First-principles data

rhombohedral ZnIn2SiO6 (space group #148), (0001) in-plane biaxial strain of +3%; PET-MAD-S 1.6 (machine-learned potential); E_strain 24.99 meV atom⁻¹; mean in-plane stress (negative in compression) 12.23 GPa
orthorhombic MoGeSi (space group #63), (010) in-plane biaxial strain of -1%; PET-MAD-S 1.6 (machine-learned potential); E_strain 3.831 meV atom⁻¹; mean in-plane stress (negative in compression) -4.347 GPa
trigonal Ge2BiGaTe5 (space group #156), (0001) in-plane biaxial strain of -1.5%; rev-vdW-DF2; E_strain 3.137 meV atom⁻¹; mean in-plane stress (negative in compression) -1.132 GPa
tetragonal ordered FeSe0.25Te0.75 (space group #99), -4.5% strain along the [100] axis, no transverse cell relaxation; PBE+D3(BJ) (remark: doubtful); E_strain 14.15 meV atom⁻¹
trigonal GeSSe (space group #156), (0001) in-plane biaxial strain of -2.4%, no out-of-plane cell relaxation; RPBE+D3; E_strain 13.32 meV atom⁻¹; mean in-plane stress (negative in compression) -4.126 GPa
trigonal ordered Mg0.75Zn0.25O (space group #156), (11-20) in-plane biaxial strain of -1.5%; rigid-ion Morse (force field); E_strain 1.783 meV atom⁻¹; mean in-plane stress (negative in compression) -1.482 GPa
tetragonal HfSi5N8 (space group #82), -0.8% strain applied along the [001] axis; PBEsol; E_strain 0.288 meV atom⁻¹; stress along the uniaxial loading direction (positive for tension) -1.019 GPa
orthorhombic VWC (space group #31), +0.8% strain applied along the [100] axis; MACE-MPA-0 (machine-learned potential); E_strain 0.743 meV atom⁻¹; stress along the uniaxial loading direction (positive for tension) 2.630 GPa
tetragonal Pb4SeSTe2 (space group #123), +4.5% [001]/[110] shear strain; PBEsol; E_strain 2.521 meV atom⁻¹; σ_shear 0.633 GPa
monoclinic HfZr2O6 (space group #5), -3% strain applied along the [001] axis; PBE; E_strain 2.442 meV atom⁻¹; stress along the uniaxial loading direction (positive for tension) -0.978 GPa
rock-salt AlN, (001) in-plane biaxial strain of -2%; PBE; E_strain 10.59 meV atom⁻¹; mean in-plane stress (negative in compression) -10.39 GPa
monoclinic ordered Sc0.875In0.125N (space group #10), (001) in-plane biaxial strain of -1.5%; PET-OMat-S+D3(BJ) (machine-learned potential); E_strain 7.487 meV atom⁻¹; mean in-plane stress (negative in compression) -7.162 GPa
Ruddlesden-Popper Sr2SnO4 (space group I4/mmm), +1.6% biaxial strain in the (110) plane; rigid-ion Morse (force field); E_strain 4.941 meV atom⁻¹; mean in-plane stress (negative in compression) 3.201 GPa
ZrMoN2 (space group R-3m), +1.5% biaxial strain in the (0001) plane; PET-MAD-S 1.6 (machine-learned potential); E_strain 5.364 meV atom⁻¹; mean in-plane stress (negative in compression) 5.256 GPa
ReMoO6 (space group Pmm2), -3% uniaxial strain along [010]; MACE-MPA-0 (machine-learned potential); E_strain 14.89 meV atom⁻¹; stress along the uniaxial loading direction (positive for tension) -10.45 GPa
orthorhombic In2Ga2PSb3 (space group #38), (001) in-plane biaxial strain of +2.4%, no out-of-plane cell relaxation; PBE; E_strain 10.19 meV atom⁻¹; mean in-plane stress (negative in compression) 2.071 GPa
rhombohedral Zn7S4Se3 (space group #160), (0001) in-plane biaxial strain of -2.4%; PBEsol; E_strain 11.66 meV atom⁻¹; mean in-plane stress (negative in compression) -3.712 GPa
tetragonal ordered GaP0.25As0.75 (space group #121), (001) in-plane biaxial strain of -4.5%; GFN1-xTB (tight binding); E_strain 30.12 meV atom⁻¹; mean in-plane stress (negative in compression) -4.872 GPa
CuPt-ordered In0.5Ga0.5As (space group #160), (0001) in-plane biaxial strain of +2.4%, no out-of-plane cell relaxation; PBEsol; E_strain 12.13 meV atom⁻¹; mean in-plane stress (negative in compression) 3.103 GPa
tetragonal Pb2Sn2TeSSe2 (space group #123), (100) in-plane biaxial strain of +0.75%; PET-OMat-S (machine-learned potential); E_strain 0.818 meV atom⁻¹; mean in-plane stress (negative in compression) 0.563 GPa
pyrargyrite Ag3SbS3, (0001) in-plane biaxial strain of -2.4%; PET-OMat-S+D3(BJ) (machine-learned potential); E_strain 1.800 meV atom⁻¹; mean in-plane stress (negative in compression) -0.634 GPa
GaS (space group P-6m2), -1.5% biaxial strain in the (0001) plane; r2SCAN+D3(BJ); E_strain 4.885 meV atom⁻¹; mean in-plane stress (negative in compression) -2.396 GPa
Be2Zn3S3Se2 (space group R3m), -2.25% biaxial strain in the (0001) plane, other dimensions held; PET-OMAD-S (machine-learned potential); E_strain 10.76 meV atom⁻¹; mean in-plane stress (negative in compression) -4.387 GPa
Pb2ZrSnO6 (space group R3m), -0.8% biaxial strain in the (0001) plane; MACE-MPA-0 (machine-learned potential); E_strain 1.495 meV atom⁻¹; mean in-plane stress (negative in compression) -2.043 GPa
beta-Sn3N4, +1.5% strain along the [0001] axis, no transverse cell relaxation; SevenNet-l3i5+D3(BJ) (machine-learned potential); E_strain 2.718 meV atom⁻¹; stress along the uniaxial loading direction (positive for tension) 3.346 GPa
monoclinic Bi4AsO4I (space group #12), +2.25% strain applied along the [100] axis; SevenNet-l3i5 (machine-learned potential); E_strain 1.910 meV atom⁻¹; stress along the uniaxial loading direction (positive for tension) 1.264 GPa
trigonal Ti2NbN3 (space group #164), (0001) in-plane biaxial strain of -1.2%; PBE (remark: doubtful); E_strain 3.680 meV atom⁻¹
K3NbO8 (space group I-42m), +3.6% biaxial strain in the (100) plane, other dimensions held; MACE-MPA-0 (machine-learned potential); E_strain 8.908 meV atom⁻¹; mean in-plane stress (negative in compression) 2.298 GPa
TaS2, ultrathin sheet, isotropic in-plane strain of +4%; CHGNet 0.3.0 (machine-learned potential); E_strain 28.20 meV atom⁻¹; avg. in-plane σ2D (tension > 0) 3.538 N/m
HfZr2NbO8 (space group Pmm2), -3% uniaxial strain along [100]; PBEsol; E_strain 8.424 meV atom⁻¹; stress along the uniaxial loading direction (positive for tension) -8.313 GPa
rhombohedral CaTi4S8 (space group #166), +1% strain applied along the [11-20] axis; PET-OMat-S (machine-learned potential); E_strain 0.717 meV atom⁻¹; stress along the uniaxial loading direction (positive for tension) 1.044 GPa
cubic perovskite SrCoO3 (space group #221), (001) in-plane biaxial strain of +0.5%; PET-OMat-S (machine-learned potential); E_strain 0.191 meV atom⁻¹; mean in-plane stress (negative in compression) 0.554 GPa